Simulation summary

- Al₄AsSb₃ in No. 38: DFT (PBEsol) calculated band gap 0.45 eV